Computed values

1. monoclinic Cs2SiS3 (#12), [010] axis strained uniaxially by -1.5%: DFT-r2SCAN (remark: without LO-TO splitting) highest zone-center phonon frequency 583 cm⁻¹
2. Ba3Zr2PbO9 (P-3m1): DFT-PBEsol (remark: without LO-TO splitting) highest zone-center phonon frequency 772 cm⁻¹